Simulation summary

perovskite SrTiO<sub>3</sub>:Ca (6 Ca_Sr per 8 f.u.) (single SQS realization in space group P42mc, no external stress, a ≤ b ≤ c in the pseudocubic frame) was studied in PBEsol (remark: not checked against measurements; the perovskite cell's tilts and polarity may come from its cation order), where its mean octahedron–anion–octahedron bond angle equals 156.8 °.